DFT results

formula	system	method	remark	core-level Ru 3d5/2 binding energy (from the Fermi level, calibrated to one measured line) [eV]	core-level Ru 3d5/2 binding-energy shift (relative to the substrate's own line) [eV]	final-state (screening) part of the Ru 3d5/2 shift (relative to the substrate's own line) [eV]
H/Ru(0001) (1 ML, fcc hollow)	Ru atom (in a molecule with no bond to the surface; bonded to 10 C) of intact adsorbed Ru(EtCp)2, at a coverage of 0.99/nm²	r2SCAN ΔSCF on r2SCAN+rVV10 geometries	its lab check passed, but had no case like this; a charge-transfer final state, so the main line may lie higher; less sure for a transition metal in a compound	279.89	-0.10	1.90